Crystal; System; Method; Remark; Result
an O vacancy with added NH near the interface of amorphous Al2O3 on β-Ga2O3(-201); 1.1 Å into the β-Ga2O3 from interface 1; DFT-HSE06; "one site in one model; the passivant doesn't stay bonded at the defect"; "net spin moment of the cell at charge +1 1 Bohr magnetons; largest atomic Hirshfeld spin population, on N, charge state +1 0.78 Bohr magnetons"
interstitial H near the interfaces of Hf0.5Zr0.5O2 on an interfacial SiO2 layer on Si(001); 0.7 Å into the amorphous SiO2 from interface 2, the first interface of SiO2 with Hf0.5Zr0.5O2, bonded to 1 O at charge +1, bonded to 1 Hf + 1 Zr at charge -1; DFT-HSE06; one site in one model; "net spin moment of the cell at charge +1 0.00 Bohr magnetons; shortest interatomic distance from the H atom to a bonded neighbour, O, charge state +1 0.967 Å; IAO partial charge on H (charge state +1) 0.43 e"
V_O + H near the interface of a-HfO2 on a-SiO2 (model 2); d_int = 0.3 Å (in a-HfO2, from interface #1); DFT-HSE06; one site in one model; "net spin moment of the cell at charge +1 0.00 Bohr magnetons; shortest interatomic distance from the H atom to a bonded neighbour, Si, charge state +1 1.491 Å; IAO partial charge on H (charge state +1) -0.23 e"
H interstitial near the Al2O3/Al0.25Ga0.75N(0001) interface; 5.0 Å into the Al0.25Ga0.75N from interface 2, the N face, (000-1), of Al0.25Ga0.75N against Al2O3, bonded to 1 N at charge +1, bonded to 1 Al + 2 Ga at charge -1; DFT-HSE06; one site in one model; "net spin moment of the cell at charge 0 1 Bohr magnetons; IAO partial charge on H (charge state 0) 0.04 e; largest atomic Hirshfeld spin population, on H, charge state 0 0.35 Bohr magnetons"